Simulation summary

alpha-quartz SiO₂ (P3₂21), pair made of Mg replacing Si and an interstitial Li atom, total magnetization (μB): 1 for q = +2, 2 for q = +1, metastable minimum for q = +1 by HSE06 (remark: it has rearranged away from the named sites; the same atoms are lower as another defect; a lower electronic state was found; one vibration describes it poorly; from an extrapolated curve; such values missed their lab check) => dimensionless Huang–Rhys coupling constant S for the defect relaxing in charge state +2 from its charge +1 geometry 27
4H-SiC (P63mc), P on C's site next to interstitial C, on the quasi-cubic site of C, net spin 0 μB at charge +3 and 1 μB at charge +2, in a metastable form at charge +3 by HISS (remark: it has rearranged away from the named sites; the pair isn't bound at some charges; one vibration describes it poorly; such values missed their lab check) => dimensionless Huang–Rhys coupling constant S for the defect relaxing in charge state +3 from its charge +2 geometry 18, energy of the effective phonon mode at charge +3, 1D configuration coordinate for the +3/+2 transition 48 meV, dimensionless Huang–Rhys coupling constant S for the defect relaxing in charge state +2 from its charge +3 geometry 12, energy of the effective phonon mode at charge +2, 1D configuration coordinate for the +3/+2 transition 67 meV
MgO, B replacing Mg, spin magnetic moments of 1 and 0 μB in charge states 0 and -1, respectively by HSE06 (remark: one vibration describes it poorly; such values missed their lab check) => dimensionless Huang–Rhys coupling constant S for the defect relaxing in charge state 0 from its charge -1 geometry 37, energy of the effective phonon mode at charge 0, 1D configuration coordinate for the 0/-1 transition 76 meV, energy of the effective phonon mode at charge -1, 1D configuration coordinate for the 0/-1 transition 48 meV, full width at half maximum of the emission band at 0 K for hole capture at charge -1 0.56 eV